Crystal  Symmetry  Case  Method  Remark  Result
wurtzite aluminum nitride  -  aluminum self-interstitial (Al_{i}), in its lowest form at each charge  DFT-r2SCAN  not checked against measurements  lowest principal value of the defect elastic dipole, q = +1, Fermi energy at the valence-band maximum (expansion positive) 8.1 eV; P2 (principal elastic dipole components ordered P1 ≤ P2 ≤ P3, positive = expansive), q = +1, EF = E_VBM 15.6 eV; largest principal value of the elastic dipole tensor in charge state +1 with the Fermi level at the VBM (positive for lattice expansion) 43.1 eV
clean β2(2×4)-reconstructed GaAs(001)  -  reaction H2S(g) → SH* + H* (dissociative adsorption; SH goes to the Ga atom and H to the As atom) at a threefold atom at the trench's edge and the dimer atom that it bears (bare Ga and bare As), 2.55 nm² cell  HSE06-D3(BJ)//r2SCAN+rVV10  r2SCAN+rVV10 missed its lab check on barriers  Ea from the adsorbed state 0.81 eV; apparent barrier referenced to separated reactants -0.08 eV; backward reaction barrier 1.11 eV
single substitutional Ta impurity in the surface plane of Cu(100)  -  -  r2SCAN+rVV10 on rescaled rev-vdW-DF2 geometries  the same calculation in rev-vdW-DF2 missed its lab check on pure metals  Ta_Cu defect formation energy with chemical potentials from solid Ta and solid Cu 2.08 eV; segregation energy ΔE_seg referenced to a like site 5.4 Å beneath the surface (negative values favour this site) 0.86 eV
an isolated pair of neutral Cr and Co atoms  -  lowest electronic state found, relative to the separate atoms  scalar-relativistic PBE0  not checked against measurements  interaction potential at an internuclear distance of 0.5 Å 1091.3 eV; interaction potential at an internuclear distance of 0.6 Å 551.4 eV; interaction potential at an internuclear distance of 0.7 Å 297.3 eV; interaction potential at an internuclear distance of 0.8 Å 169.6 eV; interaction potential at an internuclear distance of 0.9 Å 98.66 eV; interaction potential at an internuclear distance of 1 Å 57.15 eV
gas-phase dissociation IrMe(CO)4 → Ir(CO)4 + CH3  -  -  r2SCAN-D4//ωB97X-D3(BJ)  not checked against measurements  bond dissociation energy at 0 K 2.08 eV
gas-phase dissociation Rh(Me-amd)(C2H4) → Rh(C2H4) + Me-amd  -  Me-amd: N,N'-dimethylacetamidinato  r2SCAN-D4//ωB97X-D3(BJ)  not checked against measurements  bond dissociation energy at 0 K 3.16 eV
hcp Ru(0001) under a thin melt-quenched Ta layer  -  layer of 26 atoms per nm², mean of 2 samples, 101 Å² surface cell  DFT-r2SCAN  not checked against measurements; a learned potential made the layer; so thin a layer can crystallize, which makes the result depend on the cell  fraction of reflected electrons with conserved in-plane wavevector 0.43; proportion of electrons scattered into another band on reflection 0.48
reaction CCHCH2CCCH2CHC* + O* → CCHCH2CCCHCHC* + OH* on the Ir(211) surface  -  -  optB88-vdW//rev-vdW-DF2  the same calculation in rev-vdW-DF2 missed its lab check  Ea relative to separately adsorbed reactants 1.13 eV
tetragonal TiAlN2  I41/amd  oxygen trapped by the aluminum vacancy, O next to 2 Al and 3 Ti and 1 N, host N displaced off the lattice sites, including the vacancy's formation, O taken from H2O with release of H2, removed Al referred to the pure element  DFT-r2SCAN  not checked against measurements; a site further from the vacancy may bind it more  solution energy E_sol excluding zero-point energy 4.13 eV; heat of solution with zero-point correction 3.92 eV
Si2N2O in the amorphous state  -  reaction Si-N + H2O → Si-OH + H-N of one molecule with one Si-N bond, at one 1.88 Å bond picked for a low transition state, with the attacked Si bonded to 4 N, and the leaving N to 3 Si at angles of 89° and 156° to the bond  PBE0-D3(BJ) on r2SCAN+rVV10 geometries  a learned potential made the glass  calculated electronic gap of the cell at k = 0 before the gas molecule enters 5.38 eV; calculated Γ-point band gap of the supercell in the pre-reaction complex 5.65 eV; calculated band gap Eg at Γ for the transition structure 5.63 eV; calculated zone-centre energy gap of the cell at the product geometry 5.67 eV
amorphous 4:2:3 indium-gallium-zinc oxide  -  In atom (neighbours O at 2.03, 2.08, 2.13, 2.18 and 2.30 Å; nearest metal Ga at 2.95 Å; 4.71 Å from the defect) at an O vacancy (charge +1; the missing O was bonded to 1 In, 1 Ga and 1 Zn; nearest metals Ga at 1.7 Å, In at 2.0 Å, Zn at 2.3 Å, In at 3.2 Å and Zn at 3.4 Å)  HSE06 on r2SCAN geometries  a learned potential made the glass; this form is never the stable one in HSE06  s-projected atomic spin population (PAW sphere) 0.001 electrons; l = 1 projected spin population in the atom's PAW augmentation sphere 0.002 electrons; d component of the site-projected spin magnetisation (PAW sphere) 0.001 electrons
monoclinic P21/c Hf0.5Zr0.5O2 with 12.5% cation-site Y doping and 3.12% of O sites vacant for charge compensation  -  clamped to the polar phase's (001) plane at +2% biaxial strain, in its own lowest orientation, one quasi-random Hf14Zr14Y4O62 cell  DFT-r2SCAN  not checked against measurements  pseudocubic lattice parameter, shortest axis 5.184 angstrom; intermediate pseudocubic lattice parameter 5.192 angstrom; largest pseudocubic lattice parameter 5.378 angstrom
[TeOF2(OH)3]⁻ in aqueous solution  -  octahedral, singlet  ωB97M-V/SMD//B3LYP-D4 with no outer waters  -  HOMO energy -10.774 eV; lowest virtual orbital energy εL (possibly a diffuse state) -0.360 eV; solvation energy from a continuum solvent model -297.3 kJ mol⁻¹; dipole moment relative to the centre of mass 9.20 D
HfO2:Mg (Pca2₁, 3.12% cation-site substitution, 1.56% of O sites vacant for charge balance)  -  (001) film at +2% biaxial strain, one quasi-random Hf31MgO63 cell, single domain, axis 1 the long one and 3 along the polarization as counted from fluorite  DFT (LDA)  not checked against measurements  elastic stiffness C44 85 GPa; elastic stiffness C55 77 GPa; elastic stiffness C66 113 GPa
single F-for-O substitution in amorphous-phase InGaZnO4  -  at an O site originally bonded to Ga at 1.89 Å, Zn at 1.95 Å, In at 2.12 Å  DFT-r2SCAN  a learned potential made the glass; not checked against measurements; one site in one model  incorporation energy of ½F2 into the O vacancy (initial charge 0, final charge +1, Fermi energy at the CBM, negative if exothermic) -5.25 eV; incorporation energy of ½F2 into the O vacancy (initial charge +2, final charge +1, Fermi energy at the CBM, negative if exothermic) -4.90 eV
gaseous SnH2(NCO)  -  name: dihydrido(isocyanato)tin  ωB97M-V//ωB97X-D3(BJ)  not checked against measurements  electron affinity E(optimized neutral) − E(optimized anion) 2.68 eV
zinc-blende aluminum arsenide  -  titanium-for-aluminum substitution (Ti_{Al}), charge +1  DFT-r2SCAN  -  Ti displacement from the ideal lattice site 0.01 angstrom
antipolar Pbca phase of HfO2 with 6.25% Te substitution on the cation sublattice  -  stress-free, one quasi-random Hf30Te2O64 cell  DFT-r2SCAN  not checked against measurements  ΔE vs. Pca2_1 -3.7 meV per formula unit
[MoO2(C2O4)2]²⁻ in aqueous solution  -  distorted octahedral, singlet, ligand bound by 4 carboxyl O; ligand, in any protonation state: oxalate  B3LYP-D4/C-PCM with no outer waters  -  d_min(Mo–O_carboxyl) 2.024 angstrom; d_max(Mo–O_carboxyl) 2.205 angstrom; bond length R(Mo–O_oxo) 1.703 angstrom
zinc-blende InP  F-43m  interstitial Ta  DD-RSH-CAM  a lower state may be missing; spin-orbit coupling matters here, and is left out; less sure for a partly filled d or f shell; this method missed its lab check  E(+2/+1) - E_VBM 1.37 eV; E_CBM - E(+2/+1) 0.08 eV
three-coordinated Si dangling-bond site (all three neighbours Si) near the interface of Hf0.5Zr0.5O2/SiO2 on a Si(001) substrate  -  0.6 Å into the Si from interface 1, the upper (001) face of Si against SiO2  DFT-HSE06  one site in one model; one charge is only metastable; this method failed its lab check  vertical trap level ET − EV(Si) for charge +1 → 0 0.33 eV; Franck-Condon relaxation energy in charge state 0 after the vertical transition from +1 0.33 eV; configuration coordinate displacement ΔQ for the +1/0 transition 3.3 amu^½ Å
gaseous Mg(SiH3)Cl  -  name: chloro(silyl)magnesium  ωB97M-V//ωB97X-D3(BJ)  -  change in cation energy upon geometry optimization from the neutral structure -0.66 eV; energy of the relaxed anion relative to the anion at the neutral geometry -0.60 eV
(10-14) twin boundary in corundum Al2O3  -  -  DFT-r2SCAN  not checked against measurements  separation energy 2.73 J/m2
otherwise H-covered Si(110)  -  band of the Si-H stretch of SiH bonded to three Si (3 modes per cell) at the reacting site before the step SiHCl3(g) → SiHCl2* + Cl* (at two bonded surface atoms (bare Si and bare Si)), 1.3 nm² cell  r2SCAN+rVV10  -  intensity-weighted ⟨ν̃_harm⟩ 2149 cm-1; 0→1 transition wavenumber (Morse oscillator estimate) 2070 cm-1; harmonic frequency with H replaced by D 1546 cm-1